DFT results

ferroelectric orthorhombic hafnium oxide, C dopant on an O site complexed with a C dopant on an O site, charge -1, spin 1/2, on the O site with 4 Hf at a mean 2.18 Å and the O site with 4 Hf at a mean 2.18 Å, about C1 symmetry, nucleus: O with 4 Hf at 2.12 to 2.22 Å, 2.83 Å from the atom with the most spin by DD-PBE0 on HSE06 geometries (remark: the electron may be partly the host's own) -> isotropic ¹⁷O hyperfine coupling a -6.34 MHz, axial ¹⁷O hyperfine coupling b (A∥ = a + 2b) -1.62 MHz, quadrupole coupling eQVzz/h of ¹⁷O -1.41 MHz, net spin on the atom (in its Voronoi cell) 0.011 electrons